Simulation summary

Crystal	Space group	System	Method	Remark	Substitution energy [eV]
W3Ni2N	P4132	P substituting for N, 1 in 4	r2SCAN+rVV10	-	3.69
monoclinic In2GaTe2Se	#5	Cl_Se center, substitution level 1/5	r2SCAN+D3(BJ)-ATM+SOC	doubtful: it includes the strain energy of another functional's geometry	-0.45